Calculated properties

Compound & Space group & System & Functional & Remark & Result \\
\hline
undercoordinated Si site (three O neighbors, one dangling bond) to which Cl has been added near the boundary between SiO$_{2}$ and the polar planes of 4H-SiC & - & 4.6 Å into the amorphous SiO2 from interface 1, the Si face, (0001), of 4H-SiC against SiO2 & HISS & one site in one model; shallow levels aren't counted; a lower structure may be missing & thermodynamically stable charge state over the entire 4H-SiC band gap 0.00 e \\
Ti(NH)Cl2* dissociation to TiNCl2* + H* on the TiN(100) surface exposing both N and Ti & - & - & r2SCAN+rVV10//rev-vdW-DF2 & the same calculation in rev-vdW-DF2 missed its lab check & forward activation barrier from the adsorbed reactant 1.22 eV \\
Si & Fd-3m & Al on Si's site at the extrinsic stacking fault on (111), charge -1, relative to its site in the bulk & r2SCAN (VASP) & not checked against measurements & E$_{seg}$ (cubic stacking, 1.2 Å from the fault midplane) -0.024 eV; E$_{seg}$ (hexagonal stacking, 2.0 Å from the fault midplane) -0.026 eV; E$_{seg}$ (hexagonal stacking, 4.3 Å from the fault midplane) -0.029 eV; E$_{seg}$ (cubic stacking, 5.1 Å from the fault midplane) -0.019 eV; E$_{seg}$ (cubic stacking, 13.8 Å from the fault midplane) 0.000 eV \\
ligand-exchange pathway from MoCl$_{5}$ + Si$_{2}$H$_{6}$ to MoHCl$_{4}$ + SiH$_{3}$SiH$_{2}$Cl in the gas phase & - & - & PBE0-D3(BJ)//ωB97X-D3(BJ) & not checked against measurements & ΔH‡ (298 K, doublet path, vs. separated reactants) 39.5 kJ mol⁻¹ \\
second transition state in the aqueous cleavage of the Si-N bond of SiF3-N(SiH3)2 (a cluster model of silicon nitride) by NH2OH (by its O) & - & 3 further explicit waters, etchant at 1 mol/L, associative path; at this point: 2 H transfers & ωB97M-V/SMD//B3LYP-D4 & - & WBI of the Si–N bond to the leaving group 0.58; q$_{IAO}$(central Si) 1.98 e; IAO partial charge of the leaving nitrogen atom -1.21 e \\
Zr2TlC & P63/mmc & r2SCAN structure & r2SCAN + Boltzmann transport with a constant mean free path & not checked against measurements & Δρ$_{⊥}$/ρ$_{0}$ (orbital, averaged over three axes, Bλ = 100 T·nm) 2.2 %; Δρ$_{⊥}$/ρ$_{0}$ (orbital, averaged over three axes, Bλ = 1000 T·nm) 44 %; longitudinal orbital MR (three-axis average, field × mean free path = 100 T nm) 0.48 %; longitudinal orbital MR (three-axis average, field × mean free path = 1000 T nm) 7.5 % \\
step in which adsorbed CHCHCHO and adsorbed O react to give adsorbed CHCHCO and adsorbed OH on Cu(111) & - & - & r2SCAN+rVV10//rev-vdW-DF2 & not checked against measurements & surface reaction energy ΔE, each adsorbate in its own cell -0.07 eV \\
amorphous indium-zinc oxide (1:1 In:Zn) & - & O atom (bonded to 2 In and 2 Zn; 3.50 Å from the defect) at an O vacancy (charge 0; the missing O was bonded to 2 In and 1 Zn; nearest metals In at 1.7 Å, Zn at 2.0 Å, In at 2.2 Å, In at 3.1 Å and Zn at 3.8 Å) & DFT (r2SCAN) & not checked against measurements; a learned potential made the glass; with the core hole its sign may differ & O 1s BE shift (initial state only) vs. mean O BE of the defect-free film 0.39 eV; initial-state O 1s core-level shift (CLS) from the same atom's binding energy in the pristine structure -0.15 eV \\
non-crystalline SiC hydrogenated to 42 at.% H (cell formula Si$_{40}$C$_{44}$H$_{60}$) & - & reaction Si-CH3 + HCl → Si-Cl + CH4 of one molecule with one Si-CH3 bond, at one 1.87 Å bond picked for a low transition state, with the attacked Si bonded to 1 H and 3 C, and the leaving C to 3 H and 1 Si at angles of 107°, 112° and 114° to the bond & PBE0-D3(BJ) on r2SCAN+rVV10 geometries & not checked against measurements; the glass is a bond-switching model & pre-reaction complex (PRC) formation energy from the free gas molecule and the empty glass host -0.08 eV \\
bare Mo(110) & - & surface Mo atom (bonded to H and 10 Mo, and to C and Al of the adsorbate; 0.1 Å above the adsorbate-free surface's top heavy atom) beside the adsorbed product of the step AlMe2* → AlMe* + Me* (earlier: AlMe3 monomer dissociates at its bond to Me), coverage 0.89 per nm² & PBEsol ΔSCF on r2SCAN+rVV10 geometries & its lab check passed, but had no case like this; the product may have lower forms & Mo 3d5/2 BE (vs. E$_{F}$, one-point calibration to experiment) 227.72 eV; molybdenum 3d5/2 core-electron binding energy shift (ΔCEBE) from the same level in the substrate -0.18 eV \\
gas-phase reaction Hf(NMe2)(OMe)3 → HfH(OMe)3 + MeN=CH2 & - & - & PBE0-D3(BJ) & not checked against measurements; the saddle lies below the separated products & single-step enthalpy barrier at 298 K 179.2 kJ mol⁻¹; Δ‡S (one step, 298 K, 1 bar) -22 J/(mol K) \\
amorphous mixed oxide of indium, gallium and zinc in the atomic proportions 3:1:1 & - & O atom (bonded to 2 Ga and 1 Zn at 1.84 to 2.03 Å), defect-free, quenched sample 1 & HSE06 on r2SCAN geometries & such values missed their lab check; a learned potential made the glass; the sign means little, as η is near 1 & nuclear quadrupole coupling constant C_Q of ¹⁷O 3.84 MHz \\
gas-phase EI fragmentation CH$_{2}$NH$_{2}$ + e⁻ → [NH$_{2}$CH]⁺ + H + 2e⁻ & - & parent molecule: aminomethyl radical & ωB97M-V//ωB97X-D3(BJ) & not checked against measurements & thermochemical threshold E$_{th}$(0 K) 11.30 eV \\
molybdenum cluster (n = 2) on a bare theta-phase TaN(0001) substrate with an tantalum-terminated surface & - & lowest form found, unreacted with the surface & DFT (PBEsol) & the same calculation in r2SCAN+rVV10 missed its lab check & per-atom dissociation energy of the supported cluster into isolated adatoms 0.44 eV; E_(N−1) + E$_{1}$ − E$_{N}$ (adsorbed clusters and isolated adatom) 0.89 eV; excess energy per atom relative to the bulk metal 0.78 eV; cohesive energy per atom of the adsorbed cluster, including its bonding to the surface, vs. free atoms (positive = bound) 6.34 eV \\
zinc-blende GaAs & F$\bar{4}$3m, no. 216 & vacancy–Si complex (V$_\text{Ga}$–Si$_\text{Ga}$), charge -2, atom: As with 3 Ga at 2.42 Å, 2.2 Å from the defect & DFT (r2SCAN) & - & QTAIM atomic charge of As in the ground state -0.53 e; shift in the QTAIM atomic charge of As from its value in the defect-free crystal 0.14 e \\
Ga vacancy with added H near the interface of amorphous SiO2 on amorphous InGaZnO4 (model 2) & - & 2.4 Å into the amorphous InGaZnO4 from interface 1 & hybrid DFT (HSE06) & one site in one model; the defect moves or rebonds away from this site; includes a wider rearrangement of the stack; this method missed its lab check & defect level (+2/0) above E$_{V}$ of a-InGaZnO$_{4}$ 1.57 eV \\